Task: estimate the r2SCAN-L result for a neutral scandium antisite on the tin site in N$_{2}$Sc$_{3}$Sn in P6$_{3}$/mmc (36-atom cell, from the pure elements) (remark: doubtful: it includes the strain energy of another functional's geometry).
Answer: energy of formation 1.7 eV

Q: What does r2SCAN+D3(BJ) give for a neutral Ru vacancy (next to 8 Hf) in Hf3ZrRu4 in Pmmm (32-atom cell, from the pure elements)?
A: The energy of formation is 2.7 eV.